{"compound": "Ni3RuSi8", "space_group": "Pm-3m", "method": "optB88-vdW", "mixing enthalpy with respect to Fm-3m NiSi2 and Fm-3m RuSi2 [meV per atom]": -54.72}